First-principles data

We ran r²SCAN+rVV10 on Fm-3m BaF2(111) on Im-3m W(111) (remark: an idealized interface; this method failed its lab check) and found that its static (relaxed-ion) inverse interfacial capacitance is 0.1 m²/F and its static EOT adder with relaxed ions is 0.0 Å.

When phosphorene with a HfSiO4(101) (I4_1/amd) overlayer is calculated with r²SCAN+rVV10 (remark: an idealized interface; this method failed its lab check), the static (relaxed-ion) inverse interfacial capacitance is 0.8 m²/F and the static EOT adder with relaxed ions is 0.3 Å.

We ran r²SCAN+rVV10 on Ir(100) (Fm-3m) with a BeO(10-10) (P6_3mc) overlayer (remark: an idealized interface; this method failed its lab check) and found that its static (relaxed-ion) inverse interfacial capacitance is -0.8 m²/F and its static EOT adder with relaxed ions is -0.3 Å.

We ran r²SCAN+rVV10 on Ag(110) (Fm-3m) with an YAlO3(100) (Pnma) overlayer (remark: an idealized interface; this method failed its lab check) and found that its static (relaxed-ion) inverse interfacial capacitance is 1.9 m²/F and its static EOT adder with relaxed ions is 0.7 Å.

We ran r²SCAN+rVV10 on graphene with a LaAlO3(110) (Pm-3m) (distorted by relaxation) overlayer (remark: an idealized interface; this method failed its lab check) and found that its static (relaxed-ion) inverse interfacial capacitance is 8.5 m²/F and its static EOT adder with relaxed ions is 2.9 Å.

When single-layer HfSe2 with an YOF(0001) (R-3m) overlayer is calculated with r²SCAN+rVV10 (remark: an idealized interface; this method failed its lab check), the static (relaxed-ion) inverse interfacial capacitance is 6.6 m²/F and the static EOT adder with relaxed ions is 2.3 Å.

When NiAl(110) (Pm-3m) with a BaZrO3(110) (Pm-3m) overlayer is calculated with r²SCAN+rVV10 (remark: it rests on a soft mode; an idealized interface; this method failed its lab check), the static (relaxed-ion) inverse interfacial capacitance is 1.5 m²/F and the static EOT adder with relaxed ions is 0.5 Å.

We ran r²SCAN+rVV10 on Ti(0001) (P6_3/mmc) with a CaF2(111) (Fm-3m) overlayer (remark: an idealized interface; this method failed its lab check) and found that its static (relaxed-ion) inverse interfacial capacitance is -3.7 m²/F and its static EOT adder with relaxed ions is -1.3 Å.

When Nb(100) (Im-3m) with a Si2CN4(100) (Aea2) overlayer is calculated with r²SCAN+rVV10 (remark: an idealized interface; this method failed its lab check), the static (relaxed-ion) inverse interfacial capacitance is -1.8 m²/F and the static EOT adder with relaxed ions is -0.6 Å.

When W(110) (Im-3m) with a ZrSiO4(110) (I4_1/amd) overlayer is calculated with r²SCAN+rVV10 (remark: an idealized interface; this method failed its lab check), the static (relaxed-ion) inverse interfacial capacitance is -0.3 m²/F and the static EOT adder with relaxed ions is -0.1 Å.

When Co(10-10) (P6_3/mmc) with a SiC2N4(111) (Pn-3m) (distorted by relaxation) overlayer is calculated with r²SCAN+rVV10 (remark: an idealized interface; this method failed its lab check), the static (relaxed-ion) inverse interfacial capacitance is -1.7 m²/F and the static EOT adder with relaxed ions is -0.6 Å.

We ran r²SCAN+rVV10 on Ge(001) with a GeO2 overlayer (remark: an idealized interface; not checked against measurements) and found that its static (relaxed-ion) inverse interfacial capacitance is 0.7 m²/F and its static EOT adder with relaxed ions is 0.2 Å.

When MoN(11-20) (P6_3mc) with a ZrSiO4(110) (I4_1/amd) overlayer is calculated with r²SCAN+rVV10 (remark: an idealized interface; this method failed its lab check), the static (relaxed-ion) inverse interfacial capacitance is 1.2 m²/F and the static EOT adder with relaxed ions is 0.4 Å.

We ran r²SCAN+rVV10 on TiC(100) (Fm-3m) with a HfO2(001) (P4_2/nmc) (distorted by relaxation) overlayer (remark: an idealized interface; this method failed its lab check) and found that its static (relaxed-ion) inverse interfacial capacitance is 0.3 m²/F and its static EOT adder with relaxed ions is 0.1 Å.

When Cu(100) (Fm-3m) with a SiO2(001) (P4_12_12) overlayer is calculated with r²SCAN+rVV10 (remark: an idealized interface; this method failed its lab check), the static (relaxed-ion) inverse interfacial capacitance is -2.6 m²/F and the static EOT adder with relaxed ions is -0.9 Å.

When Ta(100) (Im-3m) with a HfZrO4(001) (P-1) overlayer is calculated with r²SCAN+rVV10 (remark: an idealized interface; this method failed its lab check), the static (relaxed-ion) inverse interfacial capacitance is -0.9 m²/F and the static EOT adder with relaxed ions is -0.3 Å.